compound & system & theory & remark & d(H_ads–Ir_surf), shortest [Å] \\
\hline
H_ad on acac/Ir(111) with an acac areal density of 3.1 nm⁻² & 1.61 nm² cell, acac: acetylacetonate & rev-vdW-DF2 & the layer rearranges into a lower form than its reference; the search may have missed a lower arrangement of the layer & 1.60 \\